First-principles data

DyPt3Si2 in Imma
functional: DFT (r2SCAN)
remark: 4f levels left out
computed band gap: 0.00 eV

orthorhombic Pd3Nb2Se8 in Pbam, No. 55
functional: hybrid DFT (HSE06)
computed band gap: 1.01 eV

orthorhombic Cs2TeSe2 in Cmc2_1, No. 36
functional: an optimally tuned hybrid with spin-orbit coupling
computed band gap: 2.11 eV

tetragonal PtFe4 in I4/m, No. 87
functional: DFT (r2SCAN)
computed band gap: 0.00 eV